Calculated properties

the gas-phase oxidative addition NbHCp2 + N2H4 → NbH(NH2)2Cp2 by ωB97M-V//ωB97X-D3(BJ) (remark: this method missed its lab check on transition metals' reaction enthalpies) -> 298 K reaction enthalpy -179.3 kJ mol⁻¹, free enthalpy of reaction ΔrG at 100 °C and 1 bar -110.6 kJ mol⁻¹, free enthalpy of reaction ΔrG at 200 °C and 1 bar -92.7 kJ mol⁻¹, free enthalpy of reaction ΔrG at 300 °C and 1 bar -75.2 kJ mol⁻¹, free enthalpy of reaction ΔrG at 400 °C and 1 bar -58.0 kJ mol⁻¹
ligand redistribution RuCl2(CO)3(g) + Al(CH3)3(g) → Ru(CH3)Cl(CO)3(g) + Al(CH3)2Cl(g) by CCSD(T)//ωB97X-D3(BJ) (remark: not checked against measurements) -> 298 K reaction enthalpy -100.0 kJ mol⁻¹
gas-phase ligand exchange Ti(N(CH3)2)3Cp + Zn(C2H5)2 → Ti(N(CH3)2)2(C2H5)Cp + Zn(N(CH3)2)(C2H5) by PBE0-D3(BJ)//ωB97X-D3(BJ) (remark: not checked against measurements) -> 298 K reaction enthalpy 56.3 kJ mol⁻¹
ligand redistribution SnH2(CH3)2(g) + BH3(g) → SnH3(CH3)(g) + BH2CH3(g) by CCSD(T)//ωB97X-D3(BJ) (remark: not checked against measurements) -> 298 K reaction enthalpy -24.4 kJ mol⁻¹
gas-phase reaction Ta(CH3)3(OH)Cl + H2O → Ta(CH3)3(OH)2 + HCl by PBE0-D3(BJ)//ωB97X-D3(BJ) (remark: the same calculation in ωB97M-V missed its lab check on transition metals' reaction enthalpies) -> 298 K reaction enthalpy 23.3 kJ mol⁻¹
the gas-phase ligand exchange RhCl3 + Si(CH3)3(N(CH3)2) → Rh(N(CH3)2)Cl2 + SiCl(CH3)3 by PW6B95-D3(BJ)//ωB97X-D3(BJ) (remark: not checked against measurements; a ground state's spin is unsure) -> 298 K reaction enthalpy -103.8 kJ mol⁻¹
gas-phase silylation TaCp(CO)4 + SiH4 → Ta(SiH3)(CO)4 + CpH by r2SCAN-D4//ωB97X-D3(BJ) (remark: not checked against measurements; an atom bridges the metal and another atom in the product) -> 298 K reaction enthalpy 271.4 kJ mol⁻¹
gas-phase reaction MoO2(OH)Br + H2O → MoO2(OH)2 + HBr by ωB97M-V//ωB97X-D3(BJ) (remark: this method missed its lab check on transition metals' reaction enthalpies) -> 298 K reaction enthalpy 25.3 kJ mol⁻¹, free enthalpy of reaction ΔrG at 100 °C and 1 bar 28.9 kJ mol⁻¹, free enthalpy of reaction ΔrG at 200 °C and 1 bar 29.7 kJ mol⁻¹, free enthalpy of reaction ΔrG at 300 °C and 1 bar 30.3 kJ mol⁻¹, free enthalpy of reaction ΔrG at 400 °C and 1 bar 30.7 kJ mol⁻¹
gas-phase reaction Ta(CH3O)2F3 + CH3OH → Ta(CH3O)3F2 + HF by r2SCAN-D4//ωB97X-D3(BJ) (remark: the same calculation in ωB97M-V missed its lab check on transition metals' reaction enthalpies) -> 298 K reaction enthalpy 28.8 kJ mol⁻¹
oxidative addition MoCl4(g) + Cl2(g) → MoCl6(g) by PW6B95-D3(BJ)//ωB97X-D3(BJ) (remark: the same calculation in ωB97M-V missed its lab check on transition metals' reaction enthalpies) -> 298 K reaction enthalpy -60.2 kJ mol⁻¹
gas-phase reaction SiF2I2 + HI → SiFI3 + HF by PW6B95-D3(BJ)//ωB97X-D3(BJ) -> 298 K reaction enthalpy 63.9 kJ mol⁻¹
reaction SiH3N(CH3)2 + CH3CH2OH → SiH2(N(CH3)2)(OCH2CH3) + H2 in the gas phase by r2SCAN-D4//ωB97X-D3(BJ) -> 298 K reaction enthalpy -108.9 kJ mol⁻¹
the gas-phase protolysis Ni(CH2CHCH2)Cp + CH3CH2OH → Ni(CH3CH2O)Cp + CH3CHCH2 by PBE0-D3(BJ)//ωB97X-D3(BJ) (remark: the same calculation in ωB97M-V missed its lab check on transition metals' reaction enthalpies) -> 298 K reaction enthalpy 10.7 kJ mol⁻¹
ligand redistribution ReF6(g) + BCl3(g) → ReClF5(g) + BCl2F(g) by r2SCAN-D4//ωB97X-D3(BJ) (remark: not checked against measurements; strong spin-orbit coupling is left out) -> 298 K reaction enthalpy -53.5 kJ mol⁻¹
gas-phase protonolysis Al(CH3CH(CH3)O)(CH3)2 + CH3SH → Al(CH3CH(CH3)O)(CH3S)(CH3) + CH4 by PW6B95-D3(BJ)//ωB97X-D3(BJ) -> 298 K reaction enthalpy -110.1 kJ mol⁻¹
gas-phase reaction SiH3F + H2 → SiH4 + HF by PBE0-D3(BJ)//ωB97X-D3(BJ) -> 298 K reaction enthalpy 103.7 kJ mol⁻¹
Co(tmeda)Cl2 + Cl → Co(CH3N(CH2)CH2CH2N(CH3)CH3)Cl2 + HCl (gas-phase abstraction), tmeda: tetramethylethylenediamine by r2SCAN-D4//ωB97X-D3(BJ) (remark: the same calculation in ωB97M-V missed its lab check on transition metals' reaction enthalpies; spin-contaminated) -> 298 K reaction enthalpy -116.3 kJ mol⁻¹
gas-phase reaction Hf(CH3)2Cp2 + Si(OH)3(Si(OH)3) → Hf(Si(OH)3)(CH3)Cp2 + Si(OH)3(CH3), second reactant: a molecular model of an oxygen vacancy, which is an Si-Si bond; surface modeled: silica by PBE0-D3(BJ)//ωB97X-D3(BJ) (remark: not checked against measurements) -> 298 K reaction enthalpy -46.0 kJ mol⁻¹
the gas-phase protolysis Al(CH3CH(CH3)O)(CH3)I + HI → Al(CH3CH(CH3)O)I2 + CH4 by PW6B95-D3(BJ)//ωB97X-D3(BJ) -> 298 K reaction enthalpy -135.5 kJ mol⁻¹
gas-phase ligand exchange Ni(acac)2 + AlH(CH3)2 → NiH(acac) + Al(acac)(CH3)2, acac: acetylacetonate by r2SCAN-D4//ωB97X-D3(BJ) (remark: not checked against measurements; a ground state's spin is unsure) -> 298 K reaction enthalpy -90.0 kJ mol⁻¹
the gas-phase abstraction Ru(C6H6)(chd) + Br → Ru(cyclo[CH2CHCHCHCHCH])(C6H6) + HBr, chd: 1,3-cyclohexadiene by r2SCAN-D4//ωB97X-D3(BJ) (remark: the same calculation in ωB97M-V missed its lab check on transition metals' reaction enthalpies) -> 298 K reaction enthalpy -21.1 kJ mol⁻¹
gas-phase insertion reaction of GeH2 with AlH(CH3)2 giving Al(GeH3)(CH3)2 by ωB97M-V//ωB97X-D3(BJ) -> 298 K reaction enthalpy -177.4 kJ mol⁻¹, free enthalpy of reaction ΔrG at 100 °C and 1 bar -123.6 kJ mol⁻¹, free enthalpy of reaction ΔrG at 200 °C and 1 bar -108.7 kJ mol⁻¹, free enthalpy of reaction ΔrG at 300 °C and 1 bar -93.9 kJ mol⁻¹, free enthalpy of reaction ΔrG at 400 °C and 1 bar -79.1 kJ mol⁻¹
gas-phase reaction GeH4 + CH3CH(CH3)OH → GeH3OCH(CH3)2 + H2 by ωB97M-V//ωB97X-D3(BJ) -> 298 K reaction enthalpy -11.2 kJ mol⁻¹, free enthalpy of reaction ΔrG at 100 °C and 1 bar -1.9 kJ mol⁻¹, free enthalpy of reaction ΔrG at 200 °C and 1 bar 0.6 kJ mol⁻¹, free enthalpy of reaction ΔrG at 300 °C and 1 bar 2.9 kJ mol⁻¹, free enthalpy of reaction ΔrG at 400 °C and 1 bar 4.9 kJ mol⁻¹